We ran a hydrogen-like model (on r2SCAN's band mass) on Hf replacing In in In2N7P3 (P-421m) (remark: a hydrogen-like estimate) and found that its Hf's donor level below the conduction-band bottom, by HSE06 is 0.02 eV and its defect's deepest level by HSE06, from the nearer band edge is 0.02 eV.